Compound; Symmetry; Case; Method; Remark; Result
AgRb5O2Te; P4/mmm; lattice parameters set to Cs5AgO2Te values; MACE-MPA-0 (machine-learned potential); -; "elastic constant C44 5.88 GPa; Poisson's ratio (Hill average) 0.213; longitudinal speed of sound in a polycrystal 2.374 km/s; transverse speed of sound in a polycrystal 1.434 km/s; elastic Debye temperature 137.8 K"
Ag3La3Si2Ge; P-62m; lattice parameters set to Gd3Ag3Si2Ge values; PET-OMat-S (machine-learned potential); -; "shear modulus (Hill average) 40.65 GPa; Young's modulus (Hill average) 107.7 GPa; elastic constant C11 135.6 GPa; elastic constant C12 63.63 GPa; elastic constant C13 98.79 GPa; elastic constant C33 154.7 GPa"
manganese cobalt germanide (MnCoGe); I4mm; -; HISS; doubtful: it relaxed to a cell whose proportions differ from the given one's by over 8%; volume 14.2 Å³/atom
platinum telluride (Pt2Te3); R-3m; -; HSE12s; -; density of states within about 0.2 eV of the Fermi level 0.206 states/eV per atom